Mo2Pd3 intermetallic, (001) slab, film thickness ~10 Å, {100}-oriented with respect to the parent cubic axes, Ni in place of the outermost Pd; vdW-DF3-opt1; density of states within about 0.2 eV of the Fermi energy: 1.083 states/eV per atom
RuCo2PtAl4 intermetallic (space group P4/mmm); DFT (PBEsol); density of states within about 0.4 eV of the Fermi energy: 0.380 states/eV per atom
nickel gold silicide Ni4Au2Si7, (001) slab, approximately 8 Å thick, with Co on the outermost Ni sites; HSE06 hybrid DFT; density of states within about 0.2 eV of the Fermi energy: 0.345 states/eV per atom
AgHS (space group Aem2); PET-OMAD-S+D3(BJ) (machine-learned potential); V/N: 16.6 Å³/atom
Ti6CO2 (space group Pnnm), neutral titanium vacancy (VTi) (site 1 of 2), pure-element reservoirs, 36-atom supercell; SOGGA (remark: doubtful: it includes the strain energy of another functional's geometry); defect formation enthalpy ΔH_f: 3.66 eV
ordered Si0.5Sn0.5 (space group Cm), substitutional gallium on the tin site (GaSn) (next to 4 Si), 6.25% Ga doping; r2SCAN meta-GGA; a-axis lattice constant: 14.19 Å; b-axis length: 4.163 Å; lattice parameter c: 7.325 Å; mean dopant-site bond length (CN = 4): 2.486 Å; volume change per atom: -1.673 %
hafnium titanium nitride HfTiN (space group C2/m), (001) slab, 19.4 Å thick; r2SCAN meta-GGA; density of states within about 0.2 eV of the Fermi energy: 0.731 states/eV per atom
cobalt boride CoB (space group I41/amd), substitutional iron on the cobalt site (FeCo), substituted fraction x = 1/16; DFT (PBEsol); density of states within about 0.4 eV of the Fermi energy: 0.703 states/eV per atom; near-E_F spin polarization: -14.19 %; highest spin magnetic moment among all atomic sites: 1.127 μ_B